Simulation summary

Crystal, System, Functional, Remark, Segregation energy from the film's middle (negative if favorable) [eV per Zr]
polar o-phase (Pca21) HfO2 (100) film with 6 layers of metal ions and vacuum on both sides, "Ps ∥ c, 1×2 cell, bare, 1 substitutional Zr on the Hf site per 51 Å² cell, dopants in the subsurface (second) cation layer", r²SCAN on r²SCAN+rVV10 geometries, the same calculation in r2SCAN+rVV10 missed its lab check, -0.014